{"compound": "BiScPb₂O₆", "space_group": "Fm-3m", "system": "lattice parameters set to Ba₂ScBiO₆ values", "method": "RS-DDH", "theoretical smallest direct gap [eV]": 3.361}
{"compound": "Na₂RbCsSeS", "space_group": "Amm2", "method": "HSEsol", "theoretical band gap [eV]": 2.96}
{"compound": "BaMoAsO6", "space_group": "P-31m", "method": "r2SCAN", "volume [Å³ per atom]": 14.5}
{"compound": "In₄Au₃CuLa₂", "space_group": "P-4m2", "method": "SCAN+rVV10", "remark": "doubtful: it includes the strain energy of another functional's geometry", "energy of formation [eV per atom]": -0.70}
{"compound": "In₈AuSc₂", "space_group": "P4/mmm", "method": "HSE06", "density of states within about 0.4 eV of the Fermi level [states/eV per atom]": 0.363}
{"compound": "ZnHg₃S₄", "space_group": "Amm2", "system": "lattice parameters set to Hg₃ZnSe₄ values", "method": "PBEsol", "bulk modulus [GPa]": 31}
{"compound": "Cd₂Cu₂Pd", "space_group": "R-3m", "method": "r2SCAN", "volume [Å³ per atom]": 15.6}
{"compound": "KHF2", "space_group": "P63/mmc", "system": "on the lattice of TlHF2", "method": "PBEsol", "mean electron mass [electron masses]": 0.65}
{"compound": "In₂CaS₄", "space_group": "I422", "method": "r2SCAN", "lattice constant a [Å]": 7.310, "lattice constant c [Å]": 6.455, "density [g/cm³]": 3.832, "mean distance to the nearest neighbour [Å]": 2.573, "observed": "In2CaS4 (spinel, Fd-3m): density = 4.1 g/cm³"}
{"compound": "Co₂MgAsP", "space_group": "I4mm", "method": "HSE06", "theoretical band gap [eV]": 0.00}
{"compound": "TiRhCoTl", "space_group": "I-4m2", "method": "PBEsol+DMFT", "largest lasting moment of a d shell in the paramagnet [μB]": 0.723, "largest instantaneous moment of a d shell [μB]": 1.565, "mass enhancement of the quasiparticles": 2.024}
{"compound": "L10 GaMn", "system": "+3% [110] uniaxial strain, lateral dimensions fixed", "method": "LDA", "remark": "not the ground state", "density of states within about 0.4 eV of the Fermi level [states/eV per atom]": 1.201, "largest spin moment on one atom [μB]": 2.960}
{"compound": "NbU₂", "space_group": "I4/mmm", "method": "r2SCAN", "density [g/cm³]": 16.04, "mean distance to the nearest neighbour [Å]": 2.865, "lattice constant a [Å]": 3.454, "lattice constant c [Å]": 9.873, "mean distance from the Nb site to its 14 nearest neighbours [Å]": 3.170}
{"compound": "Zn₃Hg₂MgTe₆", "space_group": "P3m1", "method": "HSE06", "lattice constant a [Å]": 4.472, "lattice constant c [Å]": 22.09, "density [g/cm³]": 6.023, "mean distance to the nearest neighbour [Å]": 2.714, "shortest distance from Hg to its first shell of neighbours [Å]": 2.799, "longest distance from Hg to its first shell of neighbours [Å]": 2.822}
{"compound": "B₄BiAsSb₂", "space_group": "Amm2", "method": "PET-OMat-S (machine-learned potential)", "volume [Å³ per atom]": 17.9}
{"compound": "Al₄IrCo₂", "space_group": "R-3m", "system": "lattice parameters set to Co₂NiAl₄ values", "method": "LDA", "density of states within about 0.2 eV of the Fermi level [states/eV per atom]": 0.532}
{"compound": "Mo₂W₃Ta₃", "space_group": "Immm", "system": "+2.4% [001] uniaxial strain, lateral dimensions fixed", "method": "PET-OMat-S (machine-learned potential)", "energy relative to the unstrained cell [meV/atom]": 10.19, "uniaxial stress, positive in tension [GPa]": 7.938}
{"compound": "C14H14N4S6", "space_group": "P-1", "method": "HSE06+D3(BJ)", "remark": "doubtful: it includes the strain energy of another functional's geometry", "energy of formation [eV per atom]": -0.02}
{"compound": "C₆H₁₁NO₅", "space_group": "P1", "method": "SevenNet-l3i5+D3(BJ) (machine-learned potential)", "shear modulus (Hill average) [GPa]": 9.70, "Young's modulus (Hill average) [GPa]": 24.58, "Poisson's ratio (Hill average)": 0.268}
{"compound": "Sn₂NiCu₂Ag₃", "space_group": "R3m", "system": "under 4 GPa pressure", "method": "LDA", "volume [Å³ per atom]": 15.0}
{"compound": "rock-salt YSe", "method": "r2SCAN", "elastic constant C44 [GPa]": 16.50, "Poisson's ratio (Hill average)": 0.318, "longitudinal speed of sound in a polycrystal [km/s]": 4.752, "transverse speed of sound in a polycrystal [km/s]": 2.456, "elastic Debye temperature [K]": 284.3}
{"compound": "Ag3Sn5", "space_group": "Pmmm", "method": "PET-MAD-S 1.6 (machine-learned potential)", "bulk modulus [GPa]": 56}
{"compound": "C18H18Br2N2O2", "space_group": "P-1", "method": "r2SCAN+D3(BJ)", "hole mass (harmonic mean over directions) [m_e]": 3.619}
{"compound": "CaAt₂", "space_group": "P-3m1", "method": "HSE06+D3", "theoretical smallest direct gap [eV]": 3.911, "shear modulus (Hill average) [GPa]": 5.28, "Young's modulus (Hill average) [GPa]": 13.36, "elastic constant C11 [GPa]": 26.47, "elastic constant C12 [GPa]": 6.90, "elastic constant C13 [GPa]": 4.05}